First-principles data

OH-terminated α-quartz SiO2(0001) (geminal silanols, 9.7 OH/nm²), etch step (*O)2SiF2 + NH3(g) → (*O)SiF2(NH2) + *OH (NH3 breaking the Si-O back bond), 1.44 nm² cell; HSE06-D3(BJ)//r²SCAN+rVV10 with a CCSD(T) cluster correction (remark: not checked against measurements); adsorption energy before reaction (negative if bound): -0.78 eV; reaction energy (from the separated reactants to the product): 0.67 eV